{"compound": "Sc5Si3", "space_group": "P63/mcm", "system": "Ge substituting for Sc (8-fold site), 1 in 20", "method": "PET-OMAD-S (machine-learned potential)", "substitution energy [eV]": 1.4}
{"compound": "MgScRhPd", "space_group": "F-43m", "system": "(110) surface, 8.9 Å film", "method": "HSE06", "work function [eV]": 4.0}